Within RPBE, interfacial F in the Cu(111)/TaN(111) coincidence cell (rocksalt TaN terminated by Ta) (one solute per 0.72 nm² of interface, lattice-matched at 13:9 surface cells with a 13.9° twist, mismatch strain of -2.3% and -2.3% taken up by TaN) (remark: the same calculation in r2SCAN missed its lab check; an idealized interface, with no sites tried inside the TaN; the partner has distorted; the conductor would break within itself first) is found to have a Rice-Wang embrittlement energy per solute atom, signed negative for embrittlers and positive for cohesion enhancers, solute ending up on the TaN fracture surface of -2.67 eV. W at the Rh/TaN coincidence phase boundary, (111) plane of Rh against the Ta-terminated (0001) plane of WC-type TaN (one solute per 1.00 nm² of interface, lattice-matched at 16:13 surface cells with a 13.9° twist, mismatch strain of 1.5% and 1.5% taken up by TaN) was studied in r2SCAN meta-GGA (remark: this method missed its lab check; an idealized interface, with no sites tried inside the TaN; the host has moments that may be an artifact; the conductor would break within itself first), where its Rice-Wang change in work of separation per solute atom, solute on the Rh fracture surface (negative if embrittling) equals -0.53 eV and its change in work of separation per unit area (solute on the Rh fracture surface) equals -0.08 J m-2. Si-segregated Cu(111)/Ti(0001) coincidence interface (Γ = 1/0.66 atoms/nm², 4:3 interface supercell, twisted by 30°, Ti lattice strained -0.6% and -0.6%) was studied in DFT (PBEsol) (remark: the same calculation in r2SCAN missed its lab check; an idealized interface, with no sites tried inside the Ti; the conductor would break within itself first), where its Rice-Wang change in work of separation per solute atom, solute on the Cu fracture surface (negative if embrittling) equals -0.03 eV. interstitial H at the metastable form of the coincidence interface of RuAl(110) with O-terminated α-quartz SiO2(0001) (one solute per 1.26 nm² of interface, lattice-matched at 10:6 surface cells with a 0° twist, mismatch strain of 1.1% and -1% taken up by SiO2) was studied in RPBE (remark: the same calculation in r2SCAN missed its lab check; an idealized interface, with no sites tried inside the SiO2; the partner has distorted; the clean interface may be only metastable; the host has moments that may be an artifact; the interface was relaxed in a higher electronic state; the fracture surfaces are metastable; the conductor would break within itself first; the bare oxygen-rich face may have a lower form), where its Rice-Wang embrittlement energy per solute atom, signed negative for embrittlers and positive for cohesion enhancers, solute ending up on the RuAl fracture surface equals -0.06 eV. Within r2SCAN meta-GGA, Si substituting for Ni at the coincidence interface of NiAl(110) with Si-terminated 3C-SiC(111) (one solute atom per 1.16 nm², matched at 10:14 surface cells, rotated by 10.9°, SiC strained by 1.4% and -0.6%) (remark: this method missed its lab check; an idealized interface, with no sites tried inside the SiC; includes a transfer of charge that parted faces wouldn't have) is found to have a Rice-Wang embrittlement energy per solute atom, signed negative for embrittlers and positive for cohesion enhancers, solute ending up on the SiC fracture surface of -1.17 eV and a ΔW_sep (solute on the SiC fracture surface) of -0.16 J m-2. interstitial Cu at the Σ3 (111)[1-10] symmetric tilt grain boundary in rock-salt TiN (1 solute atom per 0.70 nm²) was studied in r2SCAN meta-GGA (remark: not checked against measurements; the fracture surfaces are metastable), where its solute-induced change in the work of separation per solute atom in the Rice-Wang model, lowest-energy site on either fracture surface (negative = embrittling) equals -7.50 eV, its change in work of separation per unit area (solute at its most stable site on either fracture surface) equals -1.72 J m-2 and its fracture-surface segregation energy, lowest over the sites of both surfaces, relative to interstitial solute in bulk TiN (negative = attractive) equals -7.66 eV. Within RPBE, S impurity at the Ru(0001)/Ti(0001) CSL interface (Γ = 1/1.01 atoms/nm², 16:13 interface supercell, twisted by 13.9°, Ti lattice strained 2.2% and 2.2%) (remark: the same calculation in r2SCAN missed its lab check; an idealized interface, with no sites tried inside the Ti; the conductor would break within itself first) is found to have a Rice-Wang change in work of separation per solute atom, solute on the Ti fracture surface (negative if embrittling) of -2.81 eV. Ag-segregated Cu(111)/Mo(110) coincidence interface (Γ = 1/1.11 atoms/nm², 10:8 interface supercell, twisted by 5.3°, Mo lattice strained 0.3% and -1.7%) was studied in DFT (PBEsol) (remark: the same calculation in r2SCAN missed its lab check; an idealized interface, with no sites tried inside the Mo; the conductor would break within itself first), where its Rice-Wang change in work of separation per solute atom, solute on the Mo fracture surface (negative if embrittling) equals -0.34 eV. In segregated at the Σ5 (210)[001] symmetric tilt grain boundary in fcc Rh (1 solute atom per 0.81 nm²) was studied in RPBE (remark: only its sign in r2SCAN was checked against measurements), where its solute-induced change in the work of separation per solute atom in the Rice-Wang model, lowest-energy site on either fracture surface (negative = embrittling) equals -0.85 eV. Within DFT (PBEsol), Nb at the coincidence interface of Ru(0001) with β-Si3N4(0001) (one solute per 1.58 nm² of interface, lattice-matched at 25:3 surface cells with a 30° twist, mismatch strain of 2.6% and 2.6% taken up by Si3N4) (remark: the same calculation in r2SCAN missed its lab check; an idealized interface, with no sites tried inside the Si3N4; the fracture surfaces are metastable; includes a transfer of charge that parted faces wouldn't have) is found to have a Rice-Wang embrittlement energy per solute atom, signed negative for embrittlers and positive for cohesion enhancers, solute ending up on the Si3N4 fracture surface of 1.66 eV. Ni_Al at the Σ5 (310)[001] STGB of CsCl-type RhAl (1 solute atom per 0.84 nm²) was studied in DFT (PBEsol) (remark: not checked against measurements), where its solute-induced change in the work of separation per solute atom in the Rice-Wang model, lowest-energy site on either fracture surface (negative = embrittling) equals 0.81 eV. Mo at the CSL interface of Rh(111) with two graphene layers (1 solute per 0.81 nm², 13:16 surface-cell coincidence, twist 13.9°, graphene strain -1.6% and -1.6%) was studied in rev-vdW-DF2 (remark: the same calculation in r2SCAN missed its lab check; an idealized interface, with no sites tried inside the graphene), where its Rice-Wang change in work of separation per solute atom, solute on the Rh fracture surface (negative if embrittling) equals 0.02 eV.